compound & space group & theory & remark & total (electronic + ionic) dielectric constant \\
\hline
CuAu-ordered GaAlN2 & - & DFT (PBEsol) & - & 9.3 \\
tetragonal ScInN2 & P4/mmm & DFT (PBEsol) & doubtful & 62.6 \\